DFT results

| compound | symmetry | method | result |
|---|---|---|---|
| C10H22Br2N2 | C2/c | r2SCAN+rVV10 | electric field gradient Vzz at N -2.18 ×10²¹ V/m²; ηQ(N) 0.99; magnitude of CQ(N) 1.08 MHz; highest N NQR frequency 1.07 MHz; electric field gradient Vzz at Br 9.61 ×10²¹ V/m²; ηQ(Br) 0.20 |
| Rb6SnBr8 | R-3 | r2SCAN+rVV10 | electric field gradient Vzz at Rb 1.53 ×10²¹ V/m²; ηQ(Rb) 0.97; magnitude of CQ(Rb) 4.95 MHz; highest Rb NQR frequency 2.84 MHz; electric field gradient Vzz at Sn 0.68 ×10²¹ V/m²; ηQ(Sn) 0.00 |